Calculated properties

formula; space group; case; experiment; theory; theoretical band gap [eV]
Cr3B4; Immm, no. 71; -2.4% uniaxial strain along [001], other dimensions held; unstrained Cr3B4 (Immm): band gap = 0 eV (metallic, no gap); PBEsol; 0.0